Calculated properties

We ran PBEsol (partly with r2SCAN force constants) + T-matrix on a H_{C} center in zinc-blende SiC (neutral, off-center H, 1 unpaired electron) (remark: not checked against measurements; leaves out scattering by the defect's spin or reorientation; from a small supercell, whose images affect the defect strongly) and found that its first (lowest) phonon-scattering resonance frequency, from phase shifts, whether sharp or broad is 4.9 THz.